Computed values

Crystal; Space group; Case; Theory; Remark; Result
TaSnSe₄; P2/m; -; HSE06+D3(BJ); -; calculated band gap 0.0 eV
InAu2AsSe4; P1; -; evGW0@r²SCAN; -; calculated band gap 1.2 eV
Ba₂SrCaO₄; P2/m; +3.6% [100]/[010] shear strain; r²SCAN; -; "mean distance to the nearest neighbour 2.557 Å; shortest distance from O to its first shell of neighbours 2.492 Å; longest distance from O to its first shell of neighbours 2.749 Å"
CdSnPAs; I2₁2₁2₁; -; GGA-PBEsol; -; lowest optical phonon at the zone centre (negative if imaginary) 47.16 cm⁻¹
Cs₂ClBr; P4/mmm; -; GGA-PBEsol; -; calculated band gap 4.5 eV
InGaN₂; P3m1; uniaxial strain ε = -1% along [0001]; GFN1-xTB (tight binding); without LO-TO splitting; top optical phonon 472 cm-1
SrInSiH; P3m1; -; r²SCAN; -; mean electron mass 0.26 m_e
GaInAsSb; Pmm2; -; r²SCAN; without LO-TO splitting; top optical phonon 226 cm-1
LaCu; Pnma; -; GGA-PBEsol; without LO-TO splitting; top optical phonon 162 cm-1
TiMo₇; P4/mmm; ε_biax = -3% in the (001) plane, all other strains zero; WC; -; density of states within about 0.2 eV of the Fermi level 0.486 states/eV per atom
NbAu4; I4/m; -2.4% uniaxial strain along [001], other dimensions held; PET-OMat-S (machine-learned potential); -; "energy relative to the unstrained cell 6.053 meV/atom; uniaxial stress, positive in tension -4.648 GPa"
Pd6Ge2S; P-62m; -; GGA-PBEsol; -; volume 14 Å³/atom